MoO(PhEt) adsorbed on Mo(321), PhEt: ethylbenzene
functional: RPBE//rev-vdW-DF2
remark: the same calculation in rev-vdW-DF2 missed its lab check
formation energy (against Mo(s), CH4(g), H2O(g) and H2(g)): 6.65 eV

F at an interstitial site in amorphous Ga-Zn oxide (Ga:Zn = 1:1 at. ratio), fluoride when the charge is -1, with F bonds of 1.97 Å to Zn, 2.05 Å to Ga and 2.43 Å to a second Zn, Fermi level at the CB minimum, μ_F taken from ½F2
functional: HISS
remark: a learned potential made the glass; not checked against measurements; one site in one model
formation energy (charge -1): -4.22 eV

RuO(chd) adsorbed on Ru(0001), chd: 1,3-cyclohexadiene
functional: optB88-vdW//rev-vdW-DF2
remark: the same calculation in rev-vdW-DF2 missed its lab check
formation energy (against Ru(s), CH4(g), H2O(g) and H2(g)): 5.10 eV

Sc(C2H5)Cl2 on the Al/Sc-terminated (111) surface of Al3Sc
functional: optB88-vdW//rev-vdW-DF2
remark: the same calculation in rev-vdW-DF2 missed its lab check
formation energy (against Sc(s), CH4(g), HCl(g) and H2(g)): -4.28 eV

Al(CH2CHCH2)(CH3) on the Al/Ir-terminated (110) surface of IrAl
functional: optB88-vdW//rev-vdW-DF2
remark: the same calculation in rev-vdW-DF2 missed its lab check
formation energy (against Al(s), CH4(g) and H2(g)): 1.16 eV

O at an interstitial site in amorphous In-Ga oxide (In:Ga = 1:2 at. ratio), at a site where it rests at charge 0 as a peroxide ion, with O bonded to Ga at 1.95 Å, In at 2.31 Å, In at 2.54 Å, and O bonded to In at 2.19 Å, In at 2.22 Å, In at 2.49 Å, Fermi level at the conduction band minimum, against ½O2
functional: r2SCAN
remark: a learned potential made the glass; not checked against measurements, and a related check on crystals missed; one site in one model
formation energy (charge 0): 0.90 eV
formation energy (charge -2): -1.57 eV

CHC adsorbed on Ir(111) precovered with 3.9 O per nm², 1.03 nm² cell
functional: r²SCAN+rVV10//rev-vdW-DF2
remark: the same calculation in rev-vdW-DF2 missed its lab check on clean surfaces
formation energy (against CH4(g) and H2(g)): 2.97 eV
change in adsorption energy from the clean surface (positive if weaker): 0.36 eV

an O vacancy near the interface of Hf0.5Zr0.5O2/SiO2 on Si(001), 0.1 Å into the amorphous SiO2 from interface 3, the second interface of SiO2 with Hf0.5Zr0.5O2, at a site bonded to 2 Hf + 1 Zr, Fermi level at the VBM of Si, against O2 molecules
functional: HSE06
remark: one site in one model; not checked against measurements
formation energy (charge +1): 5.56 eV
formation energy (charge 0): 5.92 eV

interstitial Cl in amorphous InGaZnO4 of low density (5.24 g/cm³), at a site where it rests at charge -1 as a chloride ion, with Cl bonded to Zn at 2.47 Å, In at 2.64 Å, In at 2.71 Å, Fermi level at the conduction band minimum, against ½Cl2
functional: DD-PBE0
remark: a learned potential made the glass; not checked against measurements; one site in one model
formation energy (charge -1): -2.00 eV

C(O)CH2CHCHCHCHCH2CH ring adsorbed on Cu(111)
functional: rev-vdW-DF2
remark: this method missed its lab check
formation energy (against H2O(g), CH4(g) and H2(g)): 9.09 eV

SiH3SiH2SiH2/Mo5Si3(110) (Si-terminated)
functional: RPBE//rev-vdW-DF2
remark: the same calculation in rev-vdW-DF2 missed its lab check; a bond is so stretched that an adsorbate may be little more than its pieces; some starts fell apart, so it may be short-lived
formation energy (against SiH4(g) and H2(g)): -0.40 eV

SiH3* on Rh(111) at an acac precoverage of 1.9 nm⁻², 1.57 nm² cell, acac: acetylacetonate
functional: rev-vdW-DF2
remark: this method missed its lab check on clean surfaces; an adsorbed state may be short-lived
formation energy (against SiH4(g) and H2(g)): -1.96 eV

SiI3 adsorbed on Si-terminated Mo3Si(110)
functional: RPBE//rev-vdW-DF2
remark: the same calculation in rev-vdW-DF2 missed its lab check
formation energy (against HI(g), SiH4(g) and H2(g)): -2.88 eV

Hf(CH3NCH2)(N(CH3)2) adsorbed on Si-terminated HfSi(210) (axes b < c < a)
functional: RPBE//rev-vdW-DF2
remark: the same calculation in rev-vdW-DF2 missed its lab check
formation energy (against Hf(s), CH4(g), NH3(g) and H2(g)): 3.80 eV

CH3CHC on the Si-terminated PtSi(011) surface (axes b < a < c)
functional: r²SCAN+rVV10//rev-vdW-DF2
remark: the same calculation in rev-vdW-DF2 missed its lab check; the surface itself rearranges
formation energy (against CH4(g) and H2(g)): 3.68 eV

CH3CCH2 adsorbed on W(110)
functional: rev-vdW-DF2
remark: this method missed its lab check
formation energy (against CH4(g) and H2(g)): 1.05 eV

CH3CH adspecies on the Si termination of C54 TiSi2(111)
functional: r²SCAN+rVV10//rev-vdW-DF2
remark: the same calculation in rev-vdW-DF2 missed its lab check
formation energy (against CH4(g) and H2(g)): 1.68 eV

C2H5 adsorbed on Al-terminated RuAl(100) with 9.3 × 10¹⁴ atoms/cm² of predeposited Al, 1.07 nm² surface supercell
functional: RPBE//rev-vdW-DF2
remark: the same calculation in rev-vdW-DF2 missed its lab check on clean surfaces
formation energy (against CH4(g) and H2(g)): 1.43 eV
change in adsorption energy from the clean surface (positive if weaker): 0.17 eV

interstitial H near the interface of amorphous Al2O3 on amorphous InGaZn4O7, 4.5 Å into the amorphous Al2O3 from interface 1, bonded to 1 O at charge +1, bonded to 2 Al at charge -1, Fermi level at the VBM of amorphous InGaZn4O7, against H2 molecules
functional: HSE06
remark: one site in one model; not checked against measurements
formation energy (charge +1): -3.09 eV
formation energy (charge 0): 2.50 eV
formation energy (charge -1): 4.34 eV

F interstitial in amorphous In-Ga-Zn-O (In:Ga:Zn = 10:1:1), at a site where it rests at charge -1 as a fluoride ion, with F bonded to In at 2.24 Å, Zn at 2.42 Å, In at 2.50 Å, In at 2.64 Å, Fermi level at the conduction band minimum, against ½F2
functional: HSE06 (relaxed in HSE06)
remark: a learned potential made the glass; not checked against measurements; one site in one model
formation energy (charge -1): -3.17 eV

O-site F dopant in amorphous InGaZnO (In/Ga/Zn = 1/1/2), O site originally coordinated by two Ga (1.86, 1.88 Å) and one Zn (1.99 Å), Fermi level at the CBM, referenced to ½F2 and ½O2
functional: HISS
remark: a learned potential made the glass; not checked against measurements; one site in one model; the ion has left its site, so it's more like an interstitial near a neutral vacancy; includes a lasting rearrangement of the glass
formation energy (charge -1): 0.37 eV

(O2)_i in a-InZnO (In:Zn = 1:3), site adjoining a void, optimized at q = 0 to O2 of spin multiplicity 3, one O with no M–O bond, the other with a 2.27 Å bond to Zn, εF at the CBM, chemical potential set by O2 gas
functional: DD-PBE0
remark: a learned potential made the glass; not checked against measurements, and a related check on crystals missed; without dispersion; one site in one model; includes a lasting rearrangement of the glass
formation energy (charge -2): -0.31 eV

CH3C(CH3)CH3 on CsCl-structured RuSi(110), mixed Ru/Si termination
functional: r²SCAN+rVV10//rev-vdW-DF2
remark: the same calculation in rev-vdW-DF2 missed its lab check
formation energy (against CH4(g) and H2(g)): 2.59 eV

self-trapped-hole peroxide center with net charge +2 in amorphous In-Zn mixed oxide ([In]:[Zn] = 1:5), on atoms within a few Å of an O site at the top of the valence band, originally bonded to Zn at 1.94 Å, Zn at 1.99 Å, Zn at 2.03 Å, Zn at 2.06 Å, Fermi level at the conduction band minimum, against the perfect film
functional: HSE06
remark: a learned potential made the glass; not checked against measurements, and a related check on crystals missed; one site in one model; includes a lasting rearrangement of the glass
formation energy (charge +2): 3.22 eV